Simulation summary

Pd4Ag5 (I4/mmm, #139) | r²SCAN | bulk elastic modulus: 136 GPa
Cu16Cd8Sn7MoTe24Se7Br (Cm, #8) | r²SCAN+rVV10 | bulk elastic modulus: 51 GPa
SnGeO4 (P2/c, #13) | r²SCAN | bulk elastic modulus: 228 GPa
Ba2Ta2O7 (I4/mmm, #139) | r²SCAN+rVV10 | bulk elastic modulus: 154 GPa
ScTiSb (I4/mmm, #139) | r²SCAN+rVV10 | bulk elastic modulus: 95 GPa
Co5Pd10B (I4, #79) | r²SCAN | bulk elastic modulus: 172 GPa
Ti19AsS36 (P-3m1, #164) | r²SCAN | bulk elastic modulus: 47 GPa
Ga5Rh3GeO14 (R3, #146) | r²SCAN | bulk elastic modulus: 169 GPa
Cu2AlTe3 (Imm2, #44) | r²SCAN | bulk elastic modulus: 57 GPa
FeCo11 (P-3m1, #164) | r²SCAN | bulk elastic modulus: 209 GPa
Cs8Mg32Sb3As21 (P4mm) | r²SCAN | bulk elastic modulus: 29 GPa
ScZr2NbN4 (I-4m2, #119) | r²SCAN | bulk elastic modulus: 265 GPa
NbGa3 (I4/mmm) | r²SCAN+rVV10 | bulk elastic modulus: 141 GPa
BaLaCuO2(BO3) (P4bm, #100) | r²SCAN | bulk elastic modulus: 117 GPa
KZr2O2N (P63mc, #186) | r²SCAN | bulk elastic modulus: 145 GPa
TiVO3 (R-3, #148) | r²SCAN | bulk elastic modulus: 205 GPa
Nb2Mn2FeAl (Cmcm, #63) | r²SCAN | bulk elastic modulus: 154 GPa
ScHfN (R3m, #160) | r²SCAN | bulk elastic modulus: 146 GPa
Cs2SiP2 (Ibam, #72) | r²SCAN | bulk elastic modulus: 20 GPa
CuSO4·H2O (P-1) | r²SCAN | bulk elastic modulus: 47 GPa
Ru4Ta5O18 (P42/mnm) | r²SCAN | bulk elastic modulus: 264 GPa
Mg5W2N7 (P-1, #2) | r²SCAN | bulk elastic modulus: 175 GPa
NiCu2Sn3 (P63/mmc, #194) | DFT-LDA | bulk elastic modulus: 115 GPa
Sc11V8C19 (R3m, #160) | r²SCAN | bulk elastic modulus: 173 GPa
RbNa2Tl2In2I7 (I4/mmm) | r²SCAN | bulk elastic modulus: 14 GPa
CaNi4Ge2 (I4/mcm, #140) | r²SCAN | bulk elastic modulus: 141 GPa
CaZr(PO4)2 (Pnma, #62) | r²SCAN | bulk elastic modulus: 78 GPa
MgHfN2 (I41/amd) | r²SCAN+rVV10 | bulk elastic modulus: 210 GPa
VMoC (P3m1, #156) | r²SCAN | bulk elastic modulus: 260 GPa
MgBe3Te4 (P-4m2, #115) | r²SCAN+rVV10 | bulk elastic modulus: 54 GPa
TmRhGe (Pnma, #62) | r²SCAN | bulk elastic modulus: 136 GPa
La8Ni3CoO16 (C2/m, #12) | r²SCAN | bulk elastic modulus: 136 GPa